Simulation summary

At the DFT-r2SCAN level, SrCu2Ge2 (space group No. 139) shows a shear modulus of 48 GPa and a Young's modulus of 120 GPa.
At the r2SCAN+U level, Ba8Pd8O23 (space group P-1) shows a shear modulus of 36 GPa and a Young's modulus of 92 GPa.
At the DFT-r2SCAN level, Mn2Ni3Sn2 (space group No. 115) shows a shear modulus of 53 GPa and a Young's modulus of 139 GPa.
According to DFT-r2SCAN, Ca3GeSe2S2 (space group Cc) has a shear modulus of 31 GPa and a Young's modulus of 75 GPa.
According to r2SCAN+rVV10, GdAg15Hg8CdGe7Te16Se16 (space group P1) has a shear modulus of 11 GPa and a Young's modulus of 31 GPa.
According to r2SCAN+rVV10, Sr2La2O5 (space group R-3m) has a shear modulus of 36 GPa and a Young's modulus of 96 GPa.
According to r2SCAN+rVV10, Mg30SnTe32 (space group No. 215) has a shear modulus of 13 GPa and a Young's modulus of 34 GPa.
According to DFT-r2SCAN, La7YZr6N14 (space group No. 148) has a shear modulus of 113 GPa and a Young's modulus of 282 GPa.
According to DFT-PBEsol, Rb3BaIn2Hf2SbO12 (space group P3m1) has a shear modulus of 56 GPa and a Young's modulus of 148 GPa.
According to DFT-r2SCAN, NaLiLa4Co2O12 (space group No. 148) has a shear modulus of 42 GPa and a Young's modulus of 115 GPa.
At the DFT-r2SCAN level, Ba2HgO3 (space group No. 71) shows a shear modulus of 23 GPa and a Young's modulus of 62 GPa.
At the r2SCAN+U level, Mg3Ni4O8 (space group R-3m) shows a shear modulus of 106 GPa and a Young's modulus of 264 GPa.
According to r2SCAN+rVV10, NaLiCdTe2 (space group No. 36) has a shear modulus of 10 GPa and a Young's modulus of 28 GPa.
According to DFT-r2SCAN, Ir2Ga (space group No. 123) has a shear modulus of 103 GPa and a Young's modulus of 275 GPa.
According to DFT-r2SCAN, Na2BiCu4O8 (space group P21/c) has a shear modulus of 27 GPa and a Young's modulus of 73 GPa.
At the r2SCAN+rVV10 level, Ru3GaAs2 (space group No. 62) shows a shear modulus of 92 GPa and a Young's modulus of 240 GPa.
At the r2SCAN+rVV10 level, BaGaC3 (space group No. 191) shows a shear modulus of 49 GPa and a Young's modulus of 126 GPa.
At the r2SCAN+rVV10 level, NaBe6Br13 (space group No. 148) shows a shear modulus of 8 GPa and a Young's modulus of 20 GPa.
At the DFT-r2SCAN level, BaSr2SiO5 (space group No. 140) shows a shear modulus of 57 GPa and a Young's modulus of 143 GPa.
At the DFT-r2SCAN level, Li2CaGeO4 (space group I-42m) shows a shear modulus of 51 GPa and a Young's modulus of 130 GPa.
According to DFT-r2SCAN, LiBeSnPN4 (space group No. 7) has a shear modulus of 107 GPa and a Young's modulus of 263 GPa.
At the DFT-r2SCAN level, RuSb2O6 (space group No. 136) shows a shear modulus of 86 GPa and a Young's modulus of 225 GPa.
According to DFT-r2SCAN, Sm6WO12 (space group R-3) has a shear modulus of 67.1 GPa and a Young's modulus of 175 GPa.
According to DFT-r2SCAN, calcium peroxide (CaO2) (space group No. 140) has a shear modulus of 64 GPa and a Young's modulus of 163 GPa.
According to DFT-r2SCAN, tantalum dioxyfluoride (TaO2F) (space group No. 152) has a shear modulus of 76 GPa and a Young's modulus of 190 GPa.
At the DFT-r2SCAN level, Cs2Nb7O18 (space group No. 164) shows a shear modulus of 43 GPa and a Young's modulus of 116 GPa.
At the DFT-r2SCAN level, high-barium disilicate shows a shear modulus of 35 GPa and a Young's modulus of 86 GPa.
At the DFT-r2SCAN level, TiNbAl2 (space group No. 38) shows a shear modulus of 60 GPa and a Young's modulus of 157 GPa.
At the r2SCAN+U level, Ni5Al2O8 (space group No. 12) shows a shear modulus of 112 GPa and a Young's modulus of 284 GPa.
At the DFT-r2SCAN level, ZrNb3C4 (space group No. 166) shows a shear modulus of 206 GPa and a Young's modulus of 499 GPa.
At the DFT-r2SCAN level, Ti2MoAu2 (space group No. 139) shows a shear modulus of 43 GPa and a Young's modulus of 119 GPa.
At the r2SCAN+rVV10 level, Ag2CdGeTe4 (space group No. 121) shows a shear modulus of 13 GPa and a Young's modulus of 37 GPa.